Computed values

monoclinic C1 Si1 Ta1 W1 in C2/m by MACE-MPA-0 (machine-learned potential) -> heat of formation -0.19 eV/atom
cubic Na2MoO4, +2% biaxial strain in the (001) plane by HSE06@PBE -> computed direct band gap 6.317 eV [experimental value: unstrained Na2MoO4 (Fd-3m): optical gap = 4.57 eV (absorption edge from [F(R)hv]^2 plot, UV-Vis diffuse reflectance)]
tetragonal F6 V1 Zr1 in I4/mmm by DFT-PBEsol -> heat of formation -3.28 eV/atom
MnGa in P213 by DFT-PBE -> density of states N(E) averaged over approximately EF ± 0.2 eV 0.872 states/eV per atom, spin polarisation of the electronic states near the Fermi level -27.11 %, maximum site-projected spin moment 2.789 Bohr magnetons